{"compound": "tetragonal TaCoCuAl", "space_group": "P4mm, No. 99", "system": "(110) face, 6.0 Å thick layer", "method": "DFT (PBEsol)", "average DOS within approximately ±0.2 eV of the Fermi level [states/eV per atom]": 0.729}
{"compound": "SrPd2Si2", "system": "(100) film, about 8 Å thick, with Zn for the outermost Pd", "method": "vdW-DF-cx", "average DOS within approximately ±0.2 eV of the Fermi level [states/eV per atom]": 0.364}
{"compound": "tetragonal Pt2ZnGa2", "space_group": "P4/mbm, No. 127", "system": "(100) face, 13.9 Å thick layer", "method": "HISS", "average DOS within approximately ±0.2 eV of the Fermi level [states/eV per atom]": 0.291}
{"compound": "orthorhombic NbW6Mo5", "space_group": "Immm, No. 71", "system": "(001) face, 20.1 Å thick layer", "method": "BEEF-vdW", "remark": "doubtful", "average DOS within approximately ±0.2 eV of the Fermi level [states/eV per atom]": 0.613}
{"compound": "monoclinic Ba2Ca3Ag2", "space_group": "C2/m, No. 12", "system": "(001) face, 8.8 Å thick layer", "method": "rev-vdW-DF2", "average DOS within approximately ±0.2 eV of the Fermi level [states/eV per atom]": 0.762}
{"compound": "SrCuZnGe2", "system": "(100)-oriented film, thickness t ≈ 9 Å (ordered-cell indices), Ag substitution at the outermost Zn sites", "method": "r2SCAN meta-GGA", "average DOS within approximately ±0.2 eV of the Fermi level [states/eV per atom]": 0.526}
{"compound": "Ti5Ni6Al", "space_group": "Immm", "system": "(001) surface, 12.0 Å film", "method": "DFT (PBEsol)", "average DOS within approximately ±0.2 eV of the Fermi level [states/eV per atom]": 1.184}
{"compound": "Ir4Co", "system": "(0001)-oriented film, approximately 11 Å thick, {111} in cubic notation, with platinum replacing the outermost iridium", "method": "r2SCAN meta-GGA", "average DOS within approximately ±0.2 eV of the Fermi level [states/eV per atom]": 1.221, "spin polarization P close to the Fermi level [%]": 7.45, "maximum local spin moment [Bohr magnetons]": 1.799}
{"compound": "Sr2NiCu3Si2", "space_group": "P3m1", "system": "(11-20) surface, 10.2 Å film", "method": "HSE03", "average DOS within approximately ±0.2 eV of the Fermi level [states/eV per atom]": 0.372}
{"compound": "Hf2Pt3Pd", "system": "(110) film, about 7 Å thick, with Rh for the outermost Pd", "method": "r2SCAN meta-GGA", "average DOS within approximately ±0.2 eV of the Fermi level [states/eV per atom]": 0.695}
{"compound": "trigonal Zr6CN2", "space_group": "P-31m, No. 162", "system": "(10-10) face, 4.9 Å thick layer", "method": "HSE06 hybrid DFT", "average DOS within approximately ±0.2 eV of the Fermi level [states/eV per atom]": 0.644}
{"compound": "monoclinic PtAg2", "space_group": "P2/m, No. 10", "system": "(100) face, 13.9 Å thick layer", "method": "r2SCAN meta-GGA", "average DOS within approximately ±0.2 eV of the Fermi level [states/eV per atom]": 0.394}
{"compound": "rhombohedral TaNb2C2", "space_group": "R-3m, No. 166", "system": "(11-20) face, 9.4 Å thick layer", "method": "r²SCAN+SOC", "average DOS within approximately ±0.2 eV of the Fermi level [states/eV per atom]": 0.586}
{"compound": "orthorhombic TaW3", "space_group": "Immm, No. 71", "method": "optB86b-vdW", "average DOS within approximately ±0.2 eV of the Fermi level [states/eV per atom]": 0.377, "mean Fermi velocity ⟨vF⟩ [10⁵ m/s]": 7.779}
{"compound": "monoclinic Fe4Pt2Pd3", "space_group": "C2/m, No. 12", "system": "(001) face, 15.3 Å thick layer", "method": "HSE06 hybrid DFT", "average DOS within approximately ±0.2 eV of the Fermi level [states/eV per atom]": 0.370, "spin polarization P close to the Fermi level [%]": -37.77, "maximum local spin moment [Bohr magnetons]": 3.609}
{"compound": "monoclinic CsAgBiCl6", "space_group": "C2, No. 5", "method": "HSE06 hybrid DFT", "remark": "doubtful: the average over energy may be far from the value at the Fermi level itself, and can even change the other way", "average DOS within approximately ±0.2 eV of the Fermi level [states/eV per atom]": 0.590}